{"compound": "AlIn₃Sc₂N₆", "space_group": "Pmm2, no. 25", "system": "P atom occupying a N lattice site (site 4 of 6), 1 out of 12", "method": "HSE06", "ΔE_sub [eV]": 2.71}
{"compound": "Cr3Si-type RhNb₃", "system": "Cu atom occupying a Rh lattice site, 1 out of 8", "method": "optB88-vdW", "remark": "doubtful: it includes the strain energy of another functional's geometry", "ΔE_sub [eV]": 1.44}
{"compound": "VTi₂WC₄", "space_group": "P-1, no. 2", "system": "Cr atom occupying a W lattice site, 1 out of 4", "method": "HSE06", "remark": "doubtful: it includes the strain energy of another functional's geometry", "ΔE_sub [eV]": 0.38}
{"compound": "Pd2AuSi4", "space_group": "R-3m", "system": "Al substituting for Si (7-fold site), 1 in 28", "method": "MACE-MPA-0 (machine-learned potential)", "ΔE_sub [eV]": -1.12}
{"compound": "Sn₂AuPd₃Sb₆", "space_group": "R-3, no. 148", "system": "Cu atom occupying a Pd lattice site, 1 out of 6", "method": "HSE06", "ΔE_sub [eV]": 1.61}
{"compound": "beta-lutetium disilicate", "system": "Se atom occupying a Si lattice site, 1 out of 6", "method": "LDA", "remark": "doubtful: it includes the strain energy of another functional's geometry", "ΔE_sub [eV]": 7.60}
{"compound": "NaAgTl2F6", "space_group": "R3", "system": "Cl substituting for F (2-fold site), 1 in 18", "method": "r2SCAN+D4", "remark": "doubtful: it includes the strain energy of another functional's geometry", "ΔE_sub [eV]": 1.36}
{"compound": "C54 titanium disilicide", "system": "Mg atom occupying a Ti lattice site, 1 out of 12", "method": "r²SCAN", "ΔE_sub [eV]": 3.10}
{"compound": "SrCuNiP2", "space_group": "I-4m2", "system": "Zn substituting for Ni, 1 in 5", "method": "LDA", "remark": "doubtful: it includes the strain energy of another functional's geometry", "ΔE_sub [eV]": 1.05}
{"compound": "Au₃Pt₂Y₃", "space_group": "P31m, no. 157", "system": "Gd atom occupying an Y lattice site, 1 out of 9", "method": "HSE06", "ΔE_sub [eV]": 0.25}
{"compound": "Ir₅TiMg₂B₂", "space_group": "P4/mbm, no. 127", "system": "Pt atom occupying an Ir lattice site (4-fold site), 1 out of 20", "method": "PET-MAD-S 1.6 (machine-learned potential)", "ΔE_sub [eV]": 0.14}
{"compound": "VTi₂Zr₂C₅", "space_group": "R-3m, no. 166", "system": "Si atom occupying a C lattice site (next to 3 Ti and 3 Zr), 1 out of 20", "method": "PBEsol", "ΔE_sub [eV]": 2.80}